DFT results

## p(2×2) asymmetric-dimer reconstruction of clean Si(100), Cl atom (in Cl3Mo; bonded to Mo, and to Si of the surface; one of 2 alike) of reacted MoCl5 (split into Cl3Mo (on Si) and 2 × Cl (on Si)), adsorbed at an areal density of 0.85/nm²
r2SCAN on r2SCAN+rVV10 geometries results
remark: other products may be lower
Bader charge of Cl (ground state): -0.66 e
Bader charge of Cl (with the core hole, counting its charge): -0.04 e
adsorbate's gain of Bader electrons with the core hole (which overstates the charge transfer): 0.29
range of the initial-state Cl 2p3/2 shifts over the like atoms (highest less lowest): 0.19 eV

## bare (-111) surface of monoclinic HfO2, Cl atom (in Cl2P; bonded to P, and to Hf of the surface; one of 2 alike) of reacted PCl3 (split into Cl2P (on Hf and O) and Cl (on Hf)), adsorbed at an areal density of 0.76/nm²
r2SCAN on r2SCAN+rVV10 geometries results
remark: other products may be lower
Bader charge of Cl (ground state): -0.51 e
Bader charge of Cl (with the core hole, counting its charge): 0.09 e
adsorbate's gain of Bader electrons with the core hole (which overstates the charge transfer): 0.23
range of the initial-state Cl 2p3/2 shifts over the like atoms (highest less lowest): 0.14 eV